DFT results

Formula & Symmetry & System & Theory & Remark & Result \\
\hline
layered hexagonal GaN doped with 33.3 cat% In, held flat & - & in-plane lattice fixed to that of wurtzite (0001) at +2% biaxial strain, one Ga$_{32}$In$_{16}$N$_{48}$ special quasirandom structure & DFT-LDA & not checked against measurements & a lattice parameter 3.333 Å; c-axis lattice parameter 5.003 Å \\
HfZrO$_4$ & Pc, monoclinic & $\mathrm{C_{O}}$, polar orthorhombic phase, Hf and Zr in alternate (001) planes, charge +3, spin 1/2, on the O site with 2 Hf and 2 Zr at a mean 2.19 Å, about C1 symmetry, nucleus: Hf with 7 O at 2.03 to 2.25 Å, 3.2 Å from the atom with the most spin & HSE06 hybrid DFT & - & site spin magnetisation (Voronoi-cell integration) 0.011 electrons; spin-up minus spin-down s occupation in the atom's PAW sphere 0.001 electrons; integrated p spin density inside the atomic PAW sphere 0.001 electrons; d contribution to the site's PAW-sphere spin magnetisation 0.009 electrons \\
SiCl adsorbed on Ni/Si-terminated NiSi(111) precovered with 3.5 Cl per nm² & - & 1.16 nm² cell & optB88-vdW//rev-vdW-DF2 & the same calculation in rev-vdW-DF2 missed its lab check on clean surfaces & E$_{form}$ (ref. SiH$_4$(g), HCl(g), H$_2$(g)) -1.49 eV; E$_{ads}$ − E$_{ads}$(clean surface), positive if weaker 0.27 eV \\
reaction Ta((CH3)3CN)(NH)* → Ta((CH3)3CN)N* + H* on N-terminated ε-TaN(10-11) & - & - & r2SCAN+rVV10//rev-vdW-DF2 & this method puts whole depositions too far uphill & reaction energy at infinite separation of the adsorbed species -0.71 eV \\
α-cristobalite SiO$_2$ (101) with silanol number α$_{OH}$ = 4.9 nm⁻² (single silanols) & - & surface O atom (bonded to Si; accepting an H bond from N, accepting an H bond from O; level with the adsorbate-free surface's top heavy atom) beside reacted Zr(NEtMe)4 (turned into C12H34N4Zr (with H2 from the slab, on O)), θ = 0.61 nm⁻² & r2SCAN on r2SCAN+rVV10 geometries & other products may be lower & ground-state partial charge on O from Bader analysis -1.54 e; Bader charge on core-ionised O, counting the hole's positive charge -0.86 e \\
Si$_{27}$C$_{18}$O$_{45}$H$_{54}$ supercell representing low-k OSG (SiCOH) with 2 terminal methyls per 3 Si & - & reaction Si-O + HF → Si-F + H-O of one molecule with one Si-O bond, for one representative 1.61 Å Si–O bond, attacked Si coordinated by 4 O, leaving O by 2 Si, Si–O–Si angle 145° & r2SCAN+rVV10 & the glass is a bond-switching model & ZPVE contribution to the reactant-complex energy (w.r.t. the infinitely separated molecule and glass) 0.07 eV; zero-point energy correction to the reaction energy (relative to the free gas and the empty glass) 0.10 eV \\
hydroxylated monoclinic HfO$_2$(001) with 7.6 bridging OH/nm² & - & reaction O-H* + Hf(NMe2)4 → O-Hf(NMe2)3* + HNMe2 (first ligand exchange), surface cell area 1.06 nm² & rev-vdW-DF2//r2SCAN+rVV10 & not checked against measurements & ΔE$_{ads}$ before reaction (negative if bound) -1.74 eV; energy of the separated products relative to the separated reactants -1.90 eV; reaction energy ΔE, separated reactants → separated products, at the most favorable site found -2.40 eV; product-complex energy relative to the separated reactants (products adsorbed, not yet desorbed) -2.07 eV; desorption energy of the gaseous product 0.16 eV \\
reaction Co(CH2CHCH2)(CO)3(g) + Si2H6(g) → CoSi2(s) + CH3CHCH2(g) + 3 CO(g) + 5/2 H2(g) & - & - & RPBE//rev-vdW-DF2 & this method missed its lab check, putting depositions too far uphill & E$_{elec}$(products) − E$_{elec}$(reactants) 0.20 eV; Δ$_r$G at 200 °C, p$_i$ = 1 bar for every gas -2.68 eV; Δ$_r$G at 300 °C, p$_i$ = 1 bar for every gas -3.24 eV; Δ$_r$G at 400 °C, p$_i$ = 1 bar for every gas -3.79 eV \\
RhCl(PF₃)₂* → Rh(PF₃)₂* + Cl* on Rh(111) precovered with 6.4 Cl/nm² & - & lateral cell area: 1.57 nm² & optB88-vdW//rev-vdW-DF2 & the same calculation in rev-vdW-DF2 missed its lab check on clean surfaces' barriers; any barrier to entering the layer is left out & apparent activation energy relative to the gas-phase reactant -1.70 eV \\
β-MoSi$_2$ & - & $\mathrm{Ag_{i}}$, dopant-favourable growth limit, μ_Ag − μ_Ag(elemental) = 0 eV & r2SCAN with HSE06 band edges & an unsure finite-size correction; a lower state may be missing; not checked against measurements & formation energy in the +1 charge state with the Fermi level at the valence band maximum 7.12 eV; formation energy in the -1 charge state with the Fermi level at the valence band maximum 8.02 eV; defect formation enthalpy with the Fermi energy at midgap 7.39 eV \\
N_O defect in a-In-Ga-Zn-O with a cation ratio of In:Ga:Zn = 3:2:1 & - & oxygen position formerly bound to one zinc (2.01 Å) and two indium atoms (2.04, 2.10 Å) & DD-PBE0 & a learned potential made the glass; not checked against measurements, and a related check on crystals missed; one site in one model & reaction energy for filling the oxygen vacancy with ½N$_2$ (charge state 0 → -1, Fermi level at the CBM, negative if favorable) 0.61 eV; reaction energy for filling the oxygen vacancy with ½N$_2$ (charge state +2 → -1, Fermi level at the CBM, negative if favorable) 0.00 eV \\
NH$_2$/NH-terminated amorphous Si$_3$N$_4$ (4.3 NH$_2$/nm², 4.3 NH/nm²) & - & reaction [C7H5O2]* + Ru(EtCp)2 → EtCp* + [C7H5O2]Ru(EtCp) (Ru(EtCp)2 = bis(ethylcyclopentadienyl)ruthenium) at a full inhibitor layer of benzoic acid (bound by PhCOOH + NH2* → C7H5O2* + NH3; 4.3 per nm²), less one molecule per cell,, supercell area 1.16 nm², p$_{gas}$ = 10 Pa & transition-state theory on ωB97M-V//r2SCAN+rVV10 & not checked against measurements; from a constrained structure, not a true saddle; its edge-sharing tetrahedra may be unusually reactive; one patch of a glass that a learned potential made; the final products' energy is unknown; the slab has a lower form; with estimated vibrations & log10 of the net turnover frequency in s⁻¹ at 150 °C, neglecting competing reactions -74.6; log10 of the net turnover frequency in s⁻¹ at 250 °C, neglecting competing reactions -60.6; log10 of the net turnover frequency in s⁻¹ at 350 °C, neglecting competing reactions -51.1 \\
third transition state in the aqueous cleavage of the Si-N bond of Si(NH2)3-NH2 (a cluster model of silicon nitride) by water (helped by ethylenediamine) & - & 3 further explicit waters, etchant at 1 mol/L, associative path; at this point: Si-N breaks & B3LYP-D4/C-PCM & - & interatomic distance r(Si-N) for the bond to the departing group 2.471 Å; magnitude of the unstable-mode frequency 158 cm^-1 \\
wurtzite AlN doped with 16.7% Y on the cation sites & - & (0001) film, -3% biaxial strain, one Al$_{40}$Y$_8$N$_{48}$ SQS & r2SCAN meta-GGA & not checked against measurements & open-circuit longitudinal sound velocity along the c axis 9.72 km/s \\
the third transition state in the aqueous cleavage of the Si-O bond of Si(OSiH3)2(NH2)-OSiH3 (a cluster model of silicon oxynitride) by water (helped by H3PO4) & - & 3 further explicit waters, etchant at 1 mol/L, associative path; at this point: Si-O breaks and H transfer & B3LYP-D4/C-PCM & - & interatomic distance r(Si-O) for the bond to the departing group 2.343 Å; magnitude of the unstable-mode frequency 141 cm^-1 \\
cubic diamond (C) & - & $\mathrm{Na_{C}}$, q = +1, S = 2/2, without phonon–carrier scattering, n$_{def}$ = 1×10²⁰ cm⁻³ & PBEsol (partly with r2SCAN force constants) + T-matrix and Boltzmann transport & the same calculation in r2SCAN missed its lab check on dopants that give free carriers; leaves out scattering by the defect's spin or reorientation; rough, as its spin state depends on the k-points; sensitive to a small gap between the defect's levels & thermal conductivity (lattice part, 200 K) 881 W/(m·K); thermal conductivity (lattice part, 400 K) 477 W/(m·K); thermal conductivity (lattice part, 600 K) 400 W/(m·K) \\
gaseous C2F5CH=CH2 & - & name: 3,3,4,4,4-pentafluoro-1-butene & binary-encounter-Bethe (BEB) theory on Hartree-Fock orbitals with an ωB97M-V threshold & not checked against measurements & electron-impact total ionization cross section (TICS) at 100 eV 11.2 Å²; electron-impact total ionization cross section (TICS) at 200 eV 10.2 Å²; electron-impact total ionization cross section (TICS) at 500 eV 6.67 Å²; electron-impact total ionization cross section (TICS) at 1000 eV 4.24 Å² \\
amorphous In-Ga-O with In:Ga = 1:1 & - & In atom (neighbours O at 2.06, 2.12, 2.17, 2.19, 2.30 and 2.45 Å; nearest metal In at 3.16 Å; 5.32 Å from the defect) at an O vacancy (charge +1; the missing O was bonded to 2 In and 1 Ga; nearest metals In at 2.0 Å, Ga at 3.1 Å, In at 3.1 Å, Ga at 3.2 Å and Ga at 3.2 Å) & HSE06 on r2SCAN geometries & a learned potential made the glass; this form is never the stable one in HSE06 & s-like net spin within the atom's PAW radius 0.002 electrons; p component of the local spin magnetization in the PAW sphere 0.000 electrons; net spin of d character in the atom's projector augmented-wave sphere 0.000 electrons \\
polar orthorhombic (Pca21) ZrO2 with Al on 6.25% of the cation sites and Ta on 6.25% of the cation sites & - & stress-free, one quasi-random Zr28Al2Ta2O64 cell, single domain, axis 1 the long one and 3 along the polarization as counted from fluorite & r2SCAN+rVV10 & - & clamped-ion contribution to the piezoelectric constant e33 0.61 C/m2; ionic contribution to the piezoelectric coefficient e33 -2.49 C/m2; elastic stiffness coefficient C33, clamped-ion contribution 437 GPa \\
HCl on Ge(110) terminated by one H atom per surface Ge atom & - & coverage 0.74 × 10¹⁴ cm⁻², molecular state & ωB97M-V//r2SCAN+rVV10 & not checked against measurements & E$_{ads}$ (negative for stable adsorption) -0.14 eV \\
adsorbate-free Ru(0001) & - & surface Ru atom (bonded to 9 Ru, and to S of the adsorbate; level with the adsorbate-free surface's top heavy atom; one of 2 alike) beside reacted SOCl2 (split into OS (on Ru) and 2 × Cl (on Ru)), θ = 0.99 nm⁻² & r2SCAN ΔSCF on r2SCAN+rVV10 geometries & other products may be lower & Ru 3d5/2 core-level binding energy relative to E$_F$ (calibrated against one experimental peak) 279.64 eV; Ru 3d5/2 binding energy shift relative to the substrate peak -0.36 eV; Ru 3d5/2 CLS in the initial-state approximation, relative to the substrate peak -0.34 eV; Ru 3d5/2 core-level shift from the substrate line (final-state part only) -0.02 eV \\
amorphous multicomponent oxide with In, Ga and Zn cations in a mole ratio of 1:2:1 & - & In atom (bonded to 6 O; 2.89 Å from the defect) at interstitial H (charge -1; as H on metal; nearest metals Zn at 1.6 Å, In at 1.9 Å, Ga at 2.8 Å, In at 2.9 Å and In at 2.9 Å) & LAK on r2SCAN geometries & such values missed their lab check, which had only other elements; a learned potential made the glass; usually not the lowest form at this charge & C_Q (e²qQ/h) of ¹¹⁵In 290 MHz \\
gas-phase dissociative ionization e⁻ + SiMe2(NCO) → SiMe(NCO) + CH3⁺ + 2 e⁻ & - & - & ωB97M-V//ωB97X-D3(BJ) & not checked against measurements & thermodynamic threshold energy at 0 K 12.04 eV \\
gas-phase reaction between WO$_2$Cl$_2$ and Si$_2$H$_6$ yielding the addition product W(SiH$_3$O)$_2$Cl$_2$ & - & - & transition-state theory with Eckart tunneling on ωB97M-V//ωB97X-D3(BJ) & not checked against measurements; spin-contaminated; needs a change of spin, so may be far slower; may be far slower at low pressure; a path in another spin may be far faster; strong spin-orbit coupling is left out & log10 of the singlet-channel high-pressure limiting rate coefficient in cm³ molecule⁻¹ s⁻¹ at 100 °C -43.3; log10 of the singlet-channel high-pressure limiting rate coefficient in cm³ molecule⁻¹ s⁻¹ at 200 °C -37.2; log10 of the singlet-channel high-pressure limiting rate coefficient in cm³ molecule⁻¹ s⁻¹ at 300 °C -33.3; log10 of the singlet-channel high-pressure limiting rate coefficient in cm³ molecule⁻¹ s⁻¹ at 400 °C -30.5 \\